Computed values

Within r2SCAN+rVV10, Pd4RuCo3Si4 [I-42m] is found to have a N(E) within ~0.4 eV of EF of 0.558 states/eV per atom, a spin polarisation near the Fermi level of -57.14 % and a highest spin moment of any atom of 1.329 Bohr magnetons. NbZrCO [P4/mmm] was studied in WC, where its N(E) within ~0.2 eV of EF equals 0.387 states/eV per atom and its mean Fermi velocity ⟨vF⟩ equals 7.472 10⁵ m/s. Ru4TiO8 [C2/m] was studied in PBEsol, where its formation energy equals -1.2 eV/atom. VRb2F4 [I4/mmm] (under biaxial strain of +1% in the (001) plane, other dimensions fixed) was studied in PBEsol, where its magnetic moment equals 0.0 μB/atom.